When the Ga_Si defect (next to 4 Ge) in GeSi2C2Sn [P3m1, #156] (with 25% gallium) is calculated with LDA, the density of electronic states g(E) within roughly 0.4 eV on either side of the Fermi level is 0.162 states/eV per atom.
We ran PBEsol on LaNbGe3 [P63/mmc] and found that its density of electronic states g(E) within roughly 0.4 eV on either side of the Fermi level is 0.406 states/eV per atom, its Hill shear modulus is 66.31 GPa, its VRH-averaged elastic modulus E is 164.2 GPa, its elastic stiffness constant C11 is 193.2 GPa, its elastic stiffness constant C12 is 62.52 GPa and its elastic stiffness constant C13 is 60.52 GPa.
We ran PBEsol on TaVO4 [Cmmm, #65] and found that its density of electronic states g(E) within roughly 0.4 eV on either side of the Fermi level is 0.502 states/eV per atom, its spin polarization near EF is 87.30 % and its maximum atom-resolved spin moment is 1.361 Bohr magnetons.
When S substituting for C in MgCNi3 [Pm-3m] (1 in 8) is calculated with PBE, the density of electronic states g(E) within roughly 0.4 eV on either side of the Fermi level is 0.600 states/eV per atom.
When the neutral H_i defect in hcp aluminum (48-atom host supercell) is calculated with PBE (remark: doubtful), the density of electronic states g(E) within roughly 0.4 eV on either side of the Fermi level is 0.438 states/eV per atom.
We ran LDA on the Co_V defect in vanadium(III) oxychloride (VOCl) [Pmmn, #59] (with 25% cobalt) and found that its density of electronic states g(E) within roughly 0.4 eV on either side of the Fermi level is 0.814 states/eV per atom, its spin polarization near EF is 34.53 %, its M_tot per cell is 7.283 Bohr magnetons and its maximum atom-resolved spin moment is 2.147 Bohr magnetons.
When the neutral v_C defect in ScNbC2 [R-3m, #166] (28-atom supercell under -0.5% (0001) biaxial strain ({111} of the parent cubic lattice)) is calculated with r2SCAN, the density of electronic states g(E) within roughly 0.4 eV on either side of the Fermi level is 0.206 states/eV per atom.
We ran PBE on a neutral N interstitial in MoN [P63/mmc] (32-atom cell) and found that its density of electronic states g(E) within roughly 0.4 eV on either side of the Fermi level is 0.400 states/eV per atom.
We ran r2SCAN on the neutral Pd_Ga defect in LaPd2Ga3 [P6/mmm, #191] (36-atom host supercell) and found that its density of electronic states g(E) within roughly 0.4 eV on either side of the Fermi level is 0.435 states/eV per atom.
We ran rev-vdW-DF2 on the Cl_S defect (site 2 of 3) in ZrTiS3Se [P3m1, #156] (substituted fraction x = 1/12) and found that its density of electronic states g(E) within roughly 0.4 eV on either side of the Fermi level is 0.401 states/eV per atom.
We ran PBE on the Bi_Ti defect in delta-titanium nitride (substituted fraction x = 1/16) and found that its density of electronic states g(E) within roughly 0.4 eV on either side of the Fermi level is 0.382 states/eV per atom.
When the Ga_Si defect in TaSiC2 [R3m, #160] (substituted fraction x = 1/16) is calculated with r2SCAN, the density of electronic states g(E) within roughly 0.4 eV on either side of the Fermi level is 0.313 states/eV per atom.
We ran LDA on the B_C defect (next to 6 Nb) in TiNb3Al2C2 [P3m1, #156] (substituted fraction x = 1/8) and found that its density of electronic states g(E) within roughly 0.4 eV on either side of the Fermi level is 0.352 states/eV per atom.
When the Bi_W defect (site 1 of 2) in NbW2MoS8 [P3m1, #156] (substituted fraction x = 1/6) is calculated with LDA (remark: doubtful), the density of electronic states g(E) within roughly 0.4 eV on either side of the Fermi level is 0.270 states/eV per atom.
We ran r2SCAN on Hf2MoWO10 [Cm, #8] (remark: doubtful: the average over energy may be far from the value at the Fermi level itself, and can even change the other way) and found that its density of electronic states g(E) within roughly 0.4 eV on either side of the Fermi level is 0.008 states/eV per atom.
We ran PBEsol on the O_N defect in TiTaCN [R3m, #160] (substituted fraction x = 1/7) and found that its density of electronic states g(E) within roughly 0.4 eV on either side of the Fermi level is 0.338 states/eV per atom.
We ran PBEsol on CoNiSi2 [Pmm2, #25] and found that its density of electronic states g(E) within roughly 0.4 eV on either side of the Fermi level is 0.399 states/eV per atom, its spin polarization near EF is -16.41 % and its maximum atom-resolved spin moment is 0.281 Bohr magnetons.
When the P_S defect (site 3 of 4) in NbMoS4 [Cm, #8] (substituted fraction x = 1/24) is calculated with optB88-vdW, the density of electronic states g(E) within roughly 0.4 eV on either side of the Fermi level is 0.533 states/eV per atom.
We ran GFN1-xTB (tight binding) on the B_Si defect (next to 1 C) in Si3CGe2 [P3m1, #156] (substituted fraction x = 1/12) and found that its density of electronic states g(E) within roughly 0.4 eV on either side of the Fermi level is 0.148 states/eV per atom.
We ran r2SCAN on the neutral Zr_Ti defect (site 1 of 2) in Zr3Ti4N7 [C2/m, #12] (42-atom host supercell) and found that its density of electronic states g(E) within roughly 0.4 eV on either side of the Fermi level is 0.395 states/eV per atom.
We ran optB88-vdW on the neutral v_Sb defect in Li2PtSb [F-43m, #216] (32-atom host supercell) and found that its density of electronic states g(E) within roughly 0.4 eV on either side of the Fermi level is 0.314 states/eV per atom.
When FeNiB [Fmmm, #69] is calculated with PBEsol, the density of electronic states g(E) within roughly 0.4 eV on either side of the Fermi level is 0.875 states/eV per atom, the spin polarization near EF is -18.08 % and the maximum atom-resolved spin moment is 1.570 Bohr magnetons.
When Ta3VNb2N6 [P31m, #157] is calculated with PBE, the density of electronic states g(E) within roughly 0.4 eV on either side of the Fermi level is 0.165 states/eV per atom and the enthalpy of mixing ΔH_mix from the P-62m end members Ta2NbN3 and V2NbN3 is 0.070 meV atom⁻¹.
We ran r2SCAN on the neutral Zn_Au defect in CsCl-type ZnAu (32-atom host supercell) and found that its density of electronic states g(E) within roughly 0.4 eV on either side of the Fermi level is 0.222 states/eV per atom.
We ran PBE on a neutral H interstitial in LiMg [Amm2] (under -1.5% of biaxial strain in the (10-10) plane, 32-atom cell) and found that its density of electronic states g(E) within roughly 0.4 eV on either side of the Fermi level is 0.424 states/eV per atom.
We ran rev-vdW-DF2 on the neutral v_N defect (site 6 of 6) in Ta5NbN6 [Pm, #6] (24-atom host supercell) and found that its density of electronic states g(E) within roughly 0.4 eV on either side of the Fermi level is 0.227 states/eV per atom.
We ran r2SCAN+rVV10 on rock-salt zirconium carbide [Fm-3m, #225] and found that its density of electronic states g(E) within roughly 0.4 eV on either side of the Fermi level is 0.136 states/eV per atom.
We ran PBE on Ti2CN [Pmmn, #59] and found that its density of electronic states g(E) within roughly 0.4 eV on either side of the Fermi level is 0.298 states/eV per atom.
When Si substituting for Sb (site 2 of 2) in Ge3Sb2Se6 [R3m] (16.7% Si) is calculated with LDA, the density of electronic states g(E) within roughly 0.4 eV on either side of the Fermi level is 0.148 states/eV per atom.
When ZrTiSe2Te2 [P2/m, #10] (-0.8% biaxial strain in the (001) plane, indexed on the ordered cell) is calculated with revTPSS, the density of electronic states g(E) within roughly 0.4 eV on either side of the Fermi level is 0.331 states/eV per atom.
When InH2F [P4/mmm, #123] is calculated with r2SCAN, the density of electronic states g(E) within roughly 0.4 eV on either side of the Fermi level is 0.049 states/eV per atom.
We ran PBE on Ta3Al5 [P4/mmm, #123] and found that its density of electronic states g(E) within roughly 0.4 eV on either side of the Fermi level is 0.436 states/eV per atom.